DFT results

Formula & Symmetry & Theory & net spin moment [Bohr magnetons per atom] \\
\hline
Ba4CoTi2O10 & Cmce, orthorhombic & r2SCAN+U & 0.06 \\
Cu3OF5 & P-1, triclinic & r2SCAN & 0.22 \\
YSc2As & Cmcm & r2SCAN & 0.00 \\
EuAuIn4 & Cmcm & r2SCAN & 0.00 \\
C5H5CoN5O3 & P-1, triclinic & r2SCAN+rVV10 & 0.00 \\
lutecium & P6_3/mmc, hexagonal & r2SCAN & 0.58 \\
Pu2MnH6 & Fm-3m, cubic & r2SCAN & 1.22 \\
Ni13Zn3 & Amm2, orthorhombic & r2SCAN & 0.45 \\
AuPuBr6 & C2/m, monoclinic & r2SCAN+rVV10 & 0.00 \\
NaCrF4 & P2_1/c, monoclinic & r2SCAN+U & 0.00 \\
Na3LiCrSbO6 & C2, monoclinic & r2SCAN+U & 0.00 \\
Ce3YN4 & Cmmm, orthorhombic & r2SCAN & 0.25 \\
K3USn2S6 & C2/m, monoclinic & r2SCAN+rVV10 & 0.00 \\
K2Fe(CO3)2 & C2/m & r2SCAN+U & 0.00 \\
Rb3Ba2PuO6 & C2/m, monoclinic & r2SCAN & 0.00 \\
MnFeNi14 & P4/mmm, tetragonal & r2SCAN & 1.04 \\